First-principles data

| formula | system | method | remark | min. d(N–Mo), adsorbate N to surface Mo [Å] | min. d(Hf–O), adsorbate Hf to surface O [Å] | largest change in d(Hf–N) from the free to the adsorbed molecule [Å] | largest change in d(Hf–C) from the free to the adsorbed molecule [Å] | largest change in d(C–N) from the free to the adsorbed molecule [Å] |
|---|---|---|---|---|---|---|---|---|
| HfCp(NMe2)3 adsorbed on Mo(110), with half a layer of O in threefold hollows (2×1) | coverage 0.89 per nm², intact | r2SCAN+rVV10 | at best metastable, as a reacted form is lower in r2SCAN+rVV10 | 2.32 | 2.23 | 0.291 | 0.076 | 0.034 |